{"compound": "clean C54 TiSi2(001) surface", "system": "surface Ti atom (bonded to 8 Si, and to Cl of the adsorbate; 0.1 Å above the adsorbate-free surface's top heavy atom; one of 4 alike) beside reacted GeCl4 (split into Ge (on Si) and 4 × Cl (on Ti)), adsorbate coverage of 0.64 per nm²", "method": "r2SCAN on r2SCAN+rVV10 geometries", "remark": "the thin slab distorts; the surface is metastable, as it has a lower form; other products may be lower", "Ti Bader charge (ground state) [e]": 1.39, "QTAIM charge of Ti in the presence of the core hole, including the hole's charge [e]": 0.99, "range of initial-state Ti 2p3/2 core-level shifts among like atoms (max − min) [eV]": 0.10}
{"compound": "4H-SiC", "space_group": "P63mc", "system": "O on C's site next to Ti on Si's site, 4H polytype, charge 0, on the C site with 4 Si at 1.88 to 1.90 Å and the Si site with 4 C at 1.88 to 1.89 Å, atom: Ti with 3 C at 2.00 to 2.24 Å and 1 O at 2.10 Å, part of the defect", "method": "r²SCAN", "remark": "the ground state's spin is unsure", "net Bader charge on Ti in the ground state [e]": 1.69}